With HSE, we obtain for rhombohedral LiNiRuF₆ (R3, rhombohedral) a theoretical band gap E_g of 2.81 eV.